Compound	System	Functional	Shortest distance from the molecule's Hf to the surface's Ni [Å]	Shortest distance from the molecule's Cl to the surface's Al [Å]	Shortest distance from the molecule's Hf to the surface's Al [Å]	Elongation of the molecule's most stretched Hf-Cl bond on adsorption [%]	Net Bader charge of the adsorbed molecule [e]
bare (110) face of NiAl	HfCl4 adsorbed, 0.92 nm² surface unit cell	r2SCAN+rVV10	2.38	2.58	3.25	7	-0.82